With r2SCAN, we obtain for W migration by the vacancy mechanism in OsAl (space group Pm-3m) (on Al's site, paired with a vacancy of Al) a net Bader charge of the W atom in the transition state of 1.01 e, a magnetic moment of W at the transition state of 0 Bohr magnetons, a transition-state relaxation volume of 4.7 Å³ and a d_min(W-Os) at the TS of 2.40 Å.
Calculations on an extra W atom in fluorosilicate glass (SiOF) with 7% F (total cell charge +3, mean over cells of the lowest-energy site) with r2SCAN (remark: the glass is a bond-switching model) yield a W Bader charge of 2.04 e and a total spin moment M_tot of 3 Bohr magnetons.